{"compound": "cubic PaSO", "space_group": "F-43m", "method": "optB88-vdW", "near-Fermi-level density of states (DOS, window half-width ≈ 0.4 eV) [states/eV per atom]": 1.651}
{"compound": "TaNbP2", "space_group": "Imm2", "system": "neutral P vacancy (next to 4 Nb and 2 Ta), 36-atom cell, from the pure elements", "method": "PET-OMat-S+D3(BJ) (machine-learned potential)", "formation energy E_f [eV]": 4.60}
{"compound": "trigonal ordered AlP0.5As0.5", "space_group": "P3m1", "system": "neutral As-on-Al antisite (next to 1 As and 3 P), 32-atom supercell, referenced to the pure elements", "method": "PBEsol+D3(BJ)", "formation energy E_f [eV]": 2.32}
{"compound": "TiMoSi2", "system": "(100)-oriented film, thickness: approx. 8 Å, indexing: ordered cell", "method": "rev-vdW-DF2", "WF [eV]": 4.53}